First-principles data

| formula | theory | remark | thermodynamic threshold (T = 0 K) [eV] |
|---|---|---|---|
| gas-phase DEA pathway from TaCl4(NiPr2) to the fragment anion NiPr2⁻ and its neutral counterpart TaCl4 | B2GP-PLYP-D3(BJ)//ωB97X-D3(BJ) | not checked against measurements | 2.84 |